We ran r2SCAN on Rb2Sr(O2)2 in I-42d and found that its ΔE$_{f}$ is -1.57 eV per atom.
We ran r2SCAN on hexagonal Ba$_{3}$Ta$_{3}$O$_{6}$(BO$_{3}$)$_{2}$ in P$\bar{6}$2m, #189 and found that its ΔE$_{f}$ is -2.95 eV per atom.